Simulation summary

Crystal & Symmetry & Theory & Remark & Bulk modulus [GPa] & experiment \\
\hline
Ag2CdSiSe2Te2 & C2 & MACE-MPA-0 (machine-learned potential) & - & 40 & - \\
NbTa$_{5}$Te$_{6}$ & #189 & MACE-MPA-0 (machine-learned potential) & doubtful: it relaxed to a cell whose proportions differ from the given one's by over 8% & 166 & - \\
HfTi2Ga & Pmmm & DFT-HSE06 & - & 117 & - \\
Al$_{3}$BN$_{2}$P$_{2}$ & #115 & PET-OMat-S+D3(BJ) (machine-learned potential) & - & 144 & - \\
NiCaC$_{2}$ & #38 & DFT-r2SCAN & - & 120 & - \\
RuAl2 & Fddd & DFT (LDA) & - & 189 & - \\
VNb$_{3}$Si$_{2}$C$_{2}$ & #156 & SevenNet-0 (machine-learned potential) & - & 188 & - \\
WSnCu$_{6}$S$_{8}$ & #216 & PET-MAD-S 1.6 (machine-learned potential) & - & 61 & - \\
MgSr$_{5}$S$_{6}$ & #12 & SevenNet-0 (machine-learned potential) & - & 50 & - \\
AlAsO$_{4}$ & #216 & PET-MAD-S 1.6 (machine-learned potential) & - & 115 & AlAsO4 (trigonal, P3121): bulk modulus 36 GPa \\
GeSiS$_{2}$Se$_{2}$ & #5 & PET-OMAD-S (machine-learned potential) & - & 19 & - \\
AlRuTi & #63 & MACE-MPA-0 (machine-learned potential) & - & 148 & - \\